First-principles data

O vacancy near the interface of amorphous Al<sub>2</sub>O<sub>3</sub> on monolayer WSe<sub>2</sub>, distance to interface 2 = 2.5 Å, in a-Al<sub>2</sub>O<sub>3</sub>, Al coordination number 3
functional: TASK
remark: one site in one model; shallow levels aren't counted; a lower structure may be missing
energetically favoured charge state with the Fermi level at the valence-band maximum of single-layer WSe<sub>2</sub>: 2 e
ground-state defect charge q with ε<sub>F</sub> at the monolayer WSe<sub>2</sub> conduction-band minimum: 0.00 e

interstitial H near the interface of amorphous HfO2 on monolayer WSe2, 4.0 Å into the amorphous HfO2 from interface 1, bonded to 1 O at charge +1, bonded to 2 Hf at charge -1
functional: TASK
remark: one site in one model; shallow levels aren't counted
energetically favoured charge state with the Fermi level at the valence-band maximum of single-layer WSe<sub>2</sub>: 1 e
ground-state defect charge q with ε<sub>F</sub> at the monolayer WSe<sub>2</sub> conduction-band minimum: -1 e